Calculated properties

GGA-PBEsol gives MoMgCa₂O₆ (C2/m) a mean distance from the Ca site to its 12 nearest neighbours of 2.749 Å.
HSE06 hybrid DFT predicts that Ca2ScRuO6 (C2/m) has a mean distance from the Ca site to its 12 nearest neighbours of 2.783 Å.